At the r2SCAN+rVV10 level, initially clean GaAs(110) with 2.2 adsorbed HCl molecules per nm² (A = 1.35 nm² per surface cell) shows a Q_Bader (mean) of added Cl bound to 1 Ga of -0.62 e and an average Cl–Ga bond length of added Cl bonded to 1 Ga of 2.185 angstrom.
According to r2SCAN+rVV10, Ge(110), each top Ge atom capped by one H, after adsorption of 8.8 H nm⁻² (A = 1.36 nm² per surface cell) (remark: a rebuilt layer, which a real surface needn't reach) has a Q_Bader (mean) of added H bound to 1 Ge of -0.31 e and an average H–Ge bond length of added H bonded to 1 Ge of 1.531 angstrom.
According to r2SCAN+rVV10, H-passivated 4H-SiC(000-1), one H on each outermost C, after 2.0 HCl per nm² have been taken up (A = 0.98 nm² per surface cell) (remark: a rebuilt layer, which a real surface needn't reach; on the hexagonally stacked one of this polytype's two terraces) has a Q_Bader (mean) of added H bound to 1 C of -0.05 e and an average H–C bond length of added H bonded to 1 C of 1.088 angstrom.
At the r2SCAN+rVV10 level, reconstructed hydroxylated tetragonal SrTiO3(001) with SrO termination, μ2-OH bridging two Sr plus lattice OH, after adsorption of 6.6 HCl/nm² (A = 1.21 nm² per surface cell) (remark: a rebuilt layer, which a real surface needn't reach) shows a Q_Bader (mean) of added Cl bound to 1 Sr of -0.80 e and an average Cl–Sr bond length of added Cl bonded to 1 Sr of 2.827 angstrom.
According to r2SCAN+rVV10, the α-quartz SiO2(0001) surface bearing 9.7 F/nm², after uptake of 1.4 HF/nm² (A = 1.44 nm² per surface cell) (remark: a rebuilt layer, which a real surface needn't reach) has a Q_Bader (mean) of added H bound to 1 O of 0.59 e and an average H–O bond length of added H bonded to 1 O of 0.962 angstrom.
According to r2SCAN+rVV10, initially bare Al(100), after adsorbing 3.1 N per nm² (1.27 nm² cell) (remark: a rebuilt layer, which a real surface needn't reach) has a mean net Bader charge on added N coordinated to 4 Al and lying more than 0.6 Å below at least one of them of -2.58 e and an avg. N-Al bond length (added N bonded to 4 Al, ≥1 of them over 0.6 Å above it) of 1.909 angstrom.